Hf<sub>0.5</sub>Zr<sub>0.5</sub>O<sub>2</sub> (Pca2₁) doped with Ti at 12.5% of the cation sublattice ((111) film at -2% biaxial strain, one quasi-random Hf14Zr14Ti4O64 cell) was studied in r2SCAN+rVV10, where its ⟨Z*⟩ of Ti equals 5.23 e, its ⟨Z*⟩ of Hf equals 5.30 e, its ⟨Z*⟩ of Zr equals 5.38 e and its ⟨Z*⟩ of O equals -2.66 e.

the P21/c monoclinic phase of Hf<sub>0.75</sub>Zr<sub>0.25</sub>O<sub>2</sub> with Ti dopants occupying 3.12% of cation sites (stress-free, one quasi-random Hf23Zr8TiO64 cell) was studied in r2SCAN+rVV10, where its ⟨Z*⟩ of Ti equals 5.09 e, its ⟨Z*⟩ of Hf equals 5.17 e, its ⟨Z*⟩ of Zr equals 5.25 e and its ⟨Z*⟩ of O equals -2.60 e.